Computed values

According to rev-vdW-DF2, CCHCH2CCCHC* on Ir(111) has a shortest bond from adsorbate C to surface Ir of 1.99 Å and a longest C-C bond length within the adsorbate of 1.53 Å.